DFT results

SCAN+rVV10 gives Bi substituting for Si in Pt3Si [C2/m] (1 in 8) a density of states within about 0.4 eV of the Fermi level of 0.356 states/eV per atom.
HSE predicts that a neutral Ir-on-La antisite in LaIrGe2Si [I4mm] (25-atom cell) has a density of states within about 0.4 eV of the Fermi level of 0.257 states/eV per atom.
GGA-PBEsol predicts that Cl substituting for Se in Y4CuSeS2 [P2/m] (1 in 4) has a density of states within about 0.4 eV of the Fermi level of 0.521 states/eV per atom.
HSE predicts that Pt-site Ag (next to 1 Au, 10 Pt and 1 Sn) in monoclinic Pt4AuSn [#11] (1 out of 16) has a density of states within about 0.4 eV of the Fermi level of 0.308 states/eV per atom.
GGA-PBEsol predicts that a neutral Ba vacancy defect (site 2 of 2) in rhombohedral Ba2PtNi [#160] (28-atom simulation cell) has a density of states within about 0.4 eV of the Fermi level of 0.849 states/eV per atom, a spin polarisation near the Fermi level of -2.55 %, a net spin moment of the cell of 2.291 μB and a largest spin moment on one atom of 0.270 μB.
HSE gives Co substituting for Pt (site 1 of 3) in Sr2Pt4Zn3Ga [C222] (1 in 12) a density of states within about 0.4 eV of the Fermi level of 0.302 states/eV per atom.
OFR2 predicts that Se-site Bi (next to 3 In and 1 Mg) in rhombohedral MgMnIn4Se8 [#160] (1 out of 16) (remark: not the ground state) has a density of states within about 0.4 eV of the Fermi level of 0.223 states/eV per atom, a spin polarisation near the Fermi level of 47.45 %, a net spin moment of the cell of 9.274 μB and a largest spin moment on one atom of 4.322 μB.
GGA-PBEsol gives neutral Sc on the Al site (next to 6 Al and 8 Sc) in orthorhombic Sc4IrAl3 [#47] (32-atom simulation cell) a density of states within about 0.4 eV of the Fermi level of 0.600 states/eV per atom.